- N interstitial near the amorphous HfO2/amorphous In3GaZn2O8 interface, 0.6 Å into the amorphous In3GaZn2O8 from interface 2, bonded to 2 O at charge +3, bonded to 2 Hf + 1 In + 1 O at charge -1: HISS (remark: one site in one model; shallow levels aren't counted; includes a wider rearrangement of the stack; a more oxidized form may be more stable) stable charge with the Fermi level at the VBM of amorphous In3GaZn2O8 3 e, stable charge with the Fermi level at the CBM of amorphous In3GaZn2O8 -1 e